Crystal & Space group & Method & Remark & TO phonon at Γ [cm⁻¹] & expt. \\
\hline
tetragonal Na3SbS4 & #114 & LDA & the highest polar mode's & 384 & - \\
c-BN & - & optB86b-vdW & - & 1031 & zone-centre TO phonon = 1065 cm⁻¹ (zincblende, polycrystal, polished compact, damped oscillator fit, infrared reflectivity) \\
cubic Cu3N & - & PBEsol & the highest polar mode's & 672 & - \\
K3YF6 & P21/c & r2SCAN0 & the highest polar mode's & 423 & - \\